DFT results

beta-Ga2O3 (space group C2/m), Al on Ga's site next to Be on Ga's site, charge 0, at a 6-fold site of Ga and a 4-fold site of Ga, C1 symmetry, atom: the defect's Be, with 4 O as neighbours | r2SCAN | Einstein wavenumber ν̃_E in the stiffest direction with the remaining atoms held fixed 692 cm-1 | ν̃_E (intermediate-stiffness axis, all other atoms fixed) 632 cm-1 | single-atom vibrational frequency in the softest direction with all other atoms frozen 360 cm-1
MgO (space group Fm-3m), B on Mg's site next to Ti on Mg's site, charge -1, Cs symmetry, atom: the defect's B, with 1 O, 1 Ti and 2 Mg as neighbours | r2SCAN | Einstein wavenumber ν̃_E in the stiffest direction with the remaining atoms held fixed 803 cm-1 | ν̃_E (intermediate-stiffness axis, all other atoms fixed) 480 cm-1 | single-atom vibrational frequency in the softest direction with all other atoms frozen 399 cm-1
BN (space group F-43m), S on N's site next to Si on B's site, charge 0, Cs symmetry, atom: the defect's Si, with 3 N, 1 B and 1 S as neighbours | PBEsol at r2SCAN's lattice (remark: may depend on the cell's size and k-points) | Einstein wavenumber ν̃_E in the stiffest direction with the remaining atoms held fixed 686 cm-1
4H-SiC (space group P63mc), As–Cl defect pair (As_Si–Cl_C), 4H polytype, charge +1, Cs symmetry, atom: the defect's Cl, with 3 Si and 1 As as neighbours | HSE06 at r2SCAN's lattice | Einstein wavenumber ν̃_E in the stiffest direction with the remaining atoms held fixed 305 cm-1
tetragonal HfSiO4 (space group I41/amd), N–vacancy defect pair (N_O–Va_O), charge +2, Cs symmetry, atom: the defect's N, with 1 Si and 2 Hf as neighbours | r2SCAN | Einstein wavenumber ν̃_E in the stiffest direction with the remaining atoms held fixed 764 cm-1 | ν̃_E (intermediate-stiffness axis, all other atoms fixed) 483 cm-1 | single-atom vibrational frequency in the softest direction with all other atoms frozen 376 cm-1